Computed values

According to r2SCAN, ThNiPb (space group P63mc) has a bulk modulus of 96 GPa. At the r²SCANh level, chalcopyrite zinc germanium arsenide (space group #122) shows a calculated band gap of 1.13 eV. In the lab, it shows a band gap of 1.15 eV.